| compound | space group | theory | ΘD (elastic) [K] |
|---|---|---|---|
| Cd2Ge2PSb3 | C2 | PBEsol | 222.7 |